B19 WIr (Pmma), +1.6% biaxial strain in the (001) plane / DFT-r2SCAN / longest W bond length in the first coordination shell: 2.811 angstrom / lattice strain perpendicular to the (001) planes: -0.976 %
orthorhombic W3Rh5 (Amm2, No. 38) / DFT-r2SCAN / longest W bond length in the first coordination shell: 2.810 angstrom
NbW2Mo9 (Immm), +0.75% biaxial strain in the (010) plane / DFT-r2SCAN / longest W bond length in the first coordination shell: 2.761 angstrom / lattice strain perpendicular to the (010) planes: -0.660 %
monoclinic ZrW2S5Se (Cm, No. 8), (001) plane strained biaxially by +2.25% / r2SCAN+rVV10 / longest W bond length in the first coordination shell: 2.831 angstrom / lattice strain perpendicular to the (001) planes: -1.122 %
orthorhombic WPdPt (Cmcm, No. 63) / DFT-r2SCAN / longest W bond length in the first coordination shell: 2.797 angstrom
monoclinic WAlO4 (C2/m, No. 12), (010) plane strained biaxially by +1% / DFT-HSE06 / longest W bond length in the first coordination shell: 2.019 angstrom / lattice strain perpendicular to the (010) planes: -0.563 %
β-tungstic oxide (Pbcn, No. 60), uniaxial strain ∥ [100]: +1% / DFT-HSE06 / longest W bond length in the first coordination shell: 2.104 angstrom / average transverse strain: -0.526 %
orthorhombic TaW5 (Cmmm, No. 65), external pressure of 1.5 GPa / DFT-r2SCAN / longest W bond length in the first coordination shell: 2.767 angstrom / relative volume change: -0.494 %
orthorhombic Cu6SnWSe4S4 (Imm2, No. 44), (010) plane strained biaxially by +2.4% / DFT-HSE06 / longest W bond length in the first coordination shell: 2.876 angstrom / lattice strain perpendicular to the (010) planes: -1.939 %
MoPt2-type WPt2 / DFT-r2SCAN / longest W bond length in the first coordination shell: 2.795 angstrom
orthorhombic WTiMo2Te8 (Pmm2, No. 25), external pressure of 0.5 GPa / r2SCAN+rVV10 / longest W bond length in the first coordination shell: 2.727 angstrom / relative volume change: -1.532 %
wolframite nickel(II) tungstate, (100) plane strained biaxially by +1.5% / DFT-HSE06 (remark: not the ground state) / longest W bond length in the first coordination shell: 2.126 angstrom / lattice strain perpendicular to the (100) planes: -1.397 %
orthorhombic Ti2WMoS2Se6 (Pmm2, No. 25), (010) plane strained biaxially by +1% / r2SCAN+D3(BJ) / longest W bond length in the first coordination shell: 2.538 angstrom / lattice strain perpendicular to the (010) planes: -0.783 %
MnP-type tungsten phosphide (Pnma, No. 62) / DFT-r2SCAN / longest W bond length in the first coordination shell: 2.555 angstrom
Mo2W2Se7S (Cm), -1% uniaxial strain along [001] / r2SCAN+D3(BJ) / longest W bond length in the first coordination shell: 2.526 angstrom / average transverse strain: 0.194 %
monoclinic WF3 (tungsten trifluoride) (C2/m, No. 12), (001) plane strained biaxially by +1.6% / r2SCAN+rVV10 / longest W bond length in the first coordination shell: 2.063 angstrom / lattice strain perpendicular to the (001) planes: -0.894 %
ZnWO4 (P2/c), -1.2% uniaxial strain along [001] / DFT-r2SCAN / longest W bond length in the first coordination shell: 2.144 angstrom / average transverse strain: 0.444 %